When the removal of one surface atom as Si(g) on H-passivated 4H-SiC(000-1), one H on each outermost C, after 2.0 O per nm² have been taken up (0.98 nm² surface cell) is calculated with r²SCAN+rVV10 (remark: not checked against measurements; a rebuilt layer, which a real surface needn't reach; an upper bound; on the hexagonally stacked one of this polytype's two terraces), the lowest removal energy found among the sites, with any ligands supplied by the surface is 9.51 eV.

When the removal of one surface atom as MgBr2(g) on surface obtained from hydroxylated MgO(111) (13.1 bridging OH per nm²) by 3.3 OH-to-Br substitutions per nm² (0.92 nm² surface cell) is calculated with r²SCAN+rVV10 (remark: not checked against measurements; an upper bound), the lowest removal energy found among the sites, with any ligands supplied by the surface is 5.54 eV.

When the removal of one surface atom as Rh(g) on H-adsorbed Rh(100) (θ = 13.9 H/nm², initially adsorbate-free surface) (1.15 nm² surface cell) is calculated with r²SCAN+rVV10 (remark: not checked against measurements; an upper bound; r2SCAN+rVV10's magnetism here may be an artefact), the lowest removal energy found among the sites, with any ligands supplied by the surface is 7.29 eV.

When the removal of one surface atom as GeH3(g) on Ge(111), each top Ge atom capped by one H, after adsorption of 2.4 HCl nm⁻² (1.25 nm² surface cell) is calculated with rev-vdW-DF2//r²SCAN+rVV10 (remark: not checked against measurements; a rebuilt layer, which a real surface needn't reach; an upper bound), the lowest removal energy found among the sites, with any ligands supplied by the surface is 2.70 eV.

We ran RPBE//r²SCAN+rVV10 on the removal of one surface atom as Ru(g) on initially bare Ru(10-10), after adsorbing 6.5 Br per nm² (0.92 nm² cell) (remark: not checked against measurements; an upper bound; its electronic state is in doubt; r2SCAN+rVV10's magnetism here may be an artefact) and found that its lowest removal energy found among the sites, with any ligands supplied by the surface is 6.35 eV.

We ran RPBE//r²SCAN+rVV10 on the removal of one surface atom as SiF3(g) on Si(111), with one F on each top Si atom, after adsorbing 6.9 F per nm² (1.15 nm² cell) (remark: not checked against measurements; a rebuilt layer, which a real surface needn't reach; an upper bound) and found that its lowest removal energy found among the sites, with any ligands supplied by the surface is 1.49 eV.

We ran HSE06//r²SCAN+rVV10 on the removal of one surface atom as H2O(g) on initially bare tetragonal SrTiO3(001), SrO-ended, after adsorbing 14.9 HF per nm² (1.21 nm² cell) (remark: not checked against measurements; a rebuilt layer, which a real surface needn't reach; an upper bound) and found that its lowest removal energy found among the sites, with any ligands supplied by the surface is 0.74 eV.

We ran r²SCAN+rVV10 on the removal of one surface atom as YBr3(g) on (111) surface of cubic bixbyite Y2O3, initially clean, after substitution of 2 Br for each of 1.5 O atoms per nm² (1.94 nm² surface cell) (remark: not checked against measurements; an upper bound) and found that its lowest removal energy found among the sites, with any ligands supplied by the surface is 8.34 eV.

We ran HSE06//r²SCAN+rVV10 on the removal of one surface atom as H2O(g) on initially bare m-WO3(001) after adsorption of 2.8 HCl/nm² (1.08 nm² surface cell) (remark: not checked against measurements; an upper bound) and found that its lowest removal energy found among the sites, with any ligands supplied by the surface is 0.89 eV.

We ran RPBE//r²SCAN+rVV10 on the removal of one surface atom as NH3(g) on GaN(10-10) with a 1:1 F:Ga and 1:1 H:N top-layer termination, after HF adsorption of 6.1 nm⁻² (0.99 nm² surface cell) (remark: not checked against measurements; a rebuilt layer, which a real surface needn't reach; an upper bound) and found that its lowest removal energy found among the sites, with any ligands supplied by the surface is 0.67 eV.

We ran RPBE//r²SCAN+rVV10 on the removal of one surface atom as AlBr3(g) on hydroxylated α-Al2O3(0001) with 15.3 bridging OH/nm², after substitution of 10.2 OH/nm² by Br (1.37 nm² surface cell) (remark: not checked against measurements; a rebuilt layer, which a real surface needn't reach; an upper bound) and found that its lowest removal energy found among the sites, with any ligands supplied by the surface is -0.08 eV.

We ran rev-vdW-DF2//r²SCAN+rVV10 on the removal of one surface atom as RuCl4(g) on initially clean RuAl(110) after adsorption of 16.0 Cl atoms per nm² (1.00 nm² surface cell) (remark: not checked against measurements; a rebuilt layer, which a real surface needn't reach; an upper bound; r2SCAN+rVV10's magnetism here may be an artefact) and found that its lowest removal energy found among the sites, with any ligands supplied by the surface is 6.14 eV.

When the removal of one surface atom as PF3(g) on initially clean InP(110) after adsorption of 2.7 F atoms per nm² (1.47 nm² surface cell) is calculated with HSE06//r²SCAN+rVV10 (remark: not checked against measurements; a rebuilt layer, which a real surface needn't reach; an upper bound), the lowest removal energy found among the sites, with any ligands supplied by the surface is 0.95 eV.

We ran HSE06//r²SCAN+rVV10 on the removal of one surface atom as AsCl3(g) on initially clean In0.5Ga0.5As(110) after adsorption of 16.5 Cl atoms per nm² (1.46 nm² surface cell) (remark: not checked against measurements; a rebuilt layer, which a real surface needn't reach; an upper bound; the alloy is an ordered stand-in) and found that its lowest removal energy found among the sites, with any ligands supplied by the surface is 0.88 eV.

We ran rev-vdW-DF2//r²SCAN+rVV10 on the removal of one surface atom as Zr(g) on bare ZrN(100) surface (0.84 nm² surface cell) (remark: not checked against measurements; an upper bound) and found that its lowest removal energy found among the sites, with any ligands supplied by the surface is 9.48 eV.

When the removal of one surface atom as Ti(g) on rearranged form of bare C54-TiSi2(001), after adsorbing 15.3 F per nm² (1.57 nm² surface cell) is calculated with rev-vdW-DF2//r²SCAN+rVV10 (remark: not checked against measurements; a rebuilt layer, which a real surface needn't reach; an upper bound), the lowest removal energy found among the sites, with any ligands supplied by the surface is 7.90 eV.